| compound | symmetry | theory | result |
|---|---|---|---|
| LiInSn4 | #123 | r²SCAN | width of the photon-energy interval showing hyperbolic behaviour 0.00 eV; CIE 1976 a,b chroma 0.00; color coordinate L* 91; a* (+ red, − green) 0.00; CIE b* 0.00; lowest plasma energy ħω_p over all polarisations 3.78 eV |
| Ba3CaPt | R3m | r²SCAN | width of the photon-energy interval showing hyperbolic behaviour 0.00 eV; CIE 1976 a,b chroma 15; color coordinate L* 73; a* (+ red, − green) -3; CIE b* 15; lowest plasma energy ħω_p over all polarisations 1.48 eV |
| CaAlSi | #109 | r²SCAN | width of the photon-energy interval showing hyperbolic behaviour 0.00 eV; CIE 1976 a,b chroma 4; color coordinate L* 69; a* (+ red, − green) 4; CIE b* -1; lowest plasma energy ħω_p over all polarisations 3.60 eV |
| BaCu2Si | #194 | r²SCAN+rVV10 | width of the photon-energy interval showing hyperbolic behaviour 0.00 eV; CIE 1976 a,b chroma 13; color coordinate L* 77; a* (+ red, − green) 4; CIE b* 12; lowest plasma energy ħω_p over all polarisations 3.07 eV |
| ScCu2Si2 | #139 | r²SCAN | width of the photon-energy interval showing hyperbolic behaviour 0.00 eV; CIE 1976 a,b chroma 2; color coordinate L* 77; a* (+ red, − green) 1; CIE b* 2; lowest plasma energy ħω_p over all polarisations 4.21 eV |
| Li2CaTl | #225 | r²SCAN | width of the photon-energy interval showing hyperbolic behaviour 0.00 eV; CIE 1976 a,b chroma 4; color coordinate L* 73; a* (+ red, − green) 1; CIE b* -4; lowest plasma energy ħω_p over all polarisations 4.16 eV |
| Li3Pt2Sb2 | #115 | r²SCAN | width of the photon-energy interval showing hyperbolic behaviour 0.00 eV; CIE 1976 a,b chroma 54; color coordinate L* 83; a* (+ red, − green) 5; CIE b* 54; lowest plasma energy ħω_p over all polarisations 6.19 eV |
| Sn12As2P7 | #156 | r²SCAN | width of the photon-energy interval showing hyperbolic behaviour 0.00 eV; CIE 1976 a,b chroma 2; color coordinate L* 87; a* (+ red, − green) 0.00; CIE b* -2; lowest plasma energy ħω_p over all polarisations 3.72 eV |
| PbSnTe4 | P3m1 | r²SCAN+rVV10 | width of the photon-energy interval showing hyperbolic behaviour 0.00 eV; CIE 1976 a,b chroma 1; color coordinate L* 92; a* (+ red, − green) -1; CIE b* 0.00; lowest plasma energy ħω_p over all polarisations 4.70 eV |
| Pd4SiTe | #123 | r²SCAN | width of the photon-energy interval showing hyperbolic behaviour 0.00 eV; CIE 1976 a,b chroma 8; color coordinate L* 76; a* (+ red, − green) 5; CIE b* 6; lowest plasma energy ħω_p over all polarisations 5.01 eV |
| InNbS2 | #187 | r²SCAN | width of the photon-energy interval showing hyperbolic behaviour 0.28 eV; CIE 1976 a,b chroma 6; color coordinate L* 67; a* (+ red, − green) 4; CIE b* -3; lowest plasma energy ħω_p over all polarisations 2.64 eV |
| SrPd2P2 | #139 | r²SCAN | width of the photon-energy interval showing hyperbolic behaviour 0.05 eV; CIE 1976 a,b chroma 4; color coordinate L* 70; a* (+ red, − green) 3; CIE b* 2; lowest plasma energy ħω_p over all polarisations 4.39 eV |
| Li2Pd2Bi | #166 | r²SCAN | width of the photon-energy interval showing hyperbolic behaviour 0.00 eV; CIE 1976 a,b chroma 17; color coordinate L* 82; a* (+ red, − green) 1; CIE b* 17; lowest plasma energy ħω_p over all polarisations 4.09 eV |
| MgPt | P213 | r²SCAN | width of the photon-energy interval showing hyperbolic behaviour 0.00 eV; CIE 1976 a,b chroma 4; color coordinate L* 82; a* (+ red, − green) 1; CIE b* 4; lowest plasma energy ħω_p over all polarisations 5.07 eV |
| NaNiSe | #129 | r²SCAN | width of the photon-energy interval showing hyperbolic behaviour 0.00 eV; CIE 1976 a,b chroma 10; color coordinate L* 59; a* (+ red, − green) -2; CIE b* 9; α_sol (flat surface) 70 % |
| Ir3Pd3Pt4H2 | #166 | r²SCAN | width of the photon-energy interval showing hyperbolic behaviour 0.00 eV; CIE 1976 a,b chroma 3; color coordinate L* 89; a* (+ red, − green) 1; CIE b* 3; lowest plasma energy ħω_p over all polarisations 4.29 eV |
| ScNi2Si3 | #139 | r²SCAN | width of the photon-energy interval showing hyperbolic behaviour 0.00 eV; CIE 1976 a,b chroma 3; color coordinate L* 74; a* (+ red, − green) 3; CIE b* 2; lowest plasma energy ħω_p over all polarisations 2.43 eV |
| Ca2GaSiC6 | #187 | r²SCAN | width of the photon-energy interval showing hyperbolic behaviour 0.00 eV; CIE 1976 a,b chroma 14; color coordinate L* 63; a* (+ red, − green) 11; CIE b* -9; lowest plasma energy ħω_p over all polarisations 1.59 eV |
| B2 ScAl | #221 | r²SCAN | width of the photon-energy interval showing hyperbolic behaviour 0.00 eV; color coordinate L* 82; lowest plasma energy ħω_p over all polarisations 3.66 eV |
| calcium diantimonide (CaSb2) | #11 | r²SCAN+rVV10 | width of the photon-energy interval showing hyperbolic behaviour 0.03 eV; CIE 1976 a,b chroma 2; color coordinate L* 79; a* (+ red, − green) 1; CIE b* 2; lowest plasma energy ħω_p over all polarisations 1.41 eV |
| MgPtSn | #131 | r²SCAN | width of the photon-energy interval showing hyperbolic behaviour 0.00 eV; CIE 1976 a,b chroma 17; color coordinate L* 82; a* (+ red, − green) 5; CIE b* 17; lowest plasma energy ħω_p over all polarisations 4.97 eV |
| SrCa3Pd | Aem2 | r²SCAN | width of the photon-energy interval showing hyperbolic behaviour 0.00 eV; CIE 1976 a,b chroma 17; color coordinate L* 86; a* (+ red, − green) -1; CIE b* 17; lowest plasma energy ħω_p over all polarisations 1.86 eV |
| MgIrBi | F-43m | r²SCAN | width of the photon-energy interval showing hyperbolic behaviour 0.00 eV; CIE 1976 a,b chroma 6; color coordinate L* 77; a* (+ red, − green) -1; CIE b* 6; lowest plasma energy ħω_p over all polarisations 5.62 eV |
| YBC | #63 | r²SCAN | width of the photon-energy interval showing hyperbolic behaviour 0.00 eV; CIE 1976 a,b chroma 11; color coordinate L* 73; a* (+ red, − green) -5; CIE b* 10; lowest plasma energy ħω_p over all polarisations 3.33 eV |
| zirconium sulfocarbide MAX phase | #194 | r²SCAN+rVV10 | width of the photon-energy interval showing hyperbolic behaviour 0.00 eV; CIE 1976 a,b chroma 7; color coordinate L* 73; a* (+ red, − green) 1; CIE b* 7; lowest plasma energy ħω_p over all polarisations 2.48 eV |
| MgZnGe | #129 | r²SCAN | width of the photon-energy interval showing hyperbolic behaviour 0.00 eV; CIE 1976 a,b chroma 11; color coordinate L* 79; a* (+ red, − green) -1; CIE b* -11; lowest plasma energy ħω_p over all polarisations 3.24 eV |
| BaBiPo8 | R-3m | r²SCAN+rVV10 | width of the photon-energy interval showing hyperbolic behaviour 0.00 eV; CIE 1976 a,b chroma 6; color coordinate L* 96; a* (+ red, − green) -5; CIE b* 4; lowest plasma energy ħω_p over all polarisations 2.01 eV |
| Sr2GaSi3 | P-6m2 | r²SCAN | width of the photon-energy interval showing hyperbolic behaviour 0.00 eV; CIE 1976 a,b chroma 9; color coordinate L* 62; a* (+ red, − green) 8; CIE b* -4; lowest plasma energy ħω_p over all polarisations 2.61 eV |
| TiSnS2 | #166 | r²SCAN+rVV10 | width of the photon-energy interval showing hyperbolic behaviour 0.28 eV; CIE 1976 a,b chroma 9; color coordinate L* 79; a* (+ red, − green) -3; CIE b* 9; lowest plasma energy ħω_p over all polarisations 3.66 eV |
| Nb2Ni | I4/mcm | r²SCAN | width of the photon-energy interval showing hyperbolic behaviour 0.00 eV; CIE 1976 a,b chroma 4; color coordinate L* 81; a* (+ red, − green) 2; CIE b* 3; lowest plasma energy ħω_p over all polarisations 3.70 eV |
| CaPtGa | #62 | r²SCAN | width of the photon-energy interval showing hyperbolic behaviour 0.00 eV; color coordinate L* 78; a* (+ red, − green) -7; lowest plasma energy ħω_p over all polarisations 3.43 eV; Q_LSP (−ε′/ε″) at 532 nm 0.42; reflectance at 532 nm 55 % |
| YSiBr | #164 | r²SCAN+rVV10 | width of the photon-energy interval showing hyperbolic behaviour 1.73 eV; CIE 1976 a,b chroma 14; color coordinate L* 70; a* (+ red, − green) 9; CIE b* 12; lowest plasma energy ħω_p over all polarisations 0.26 eV |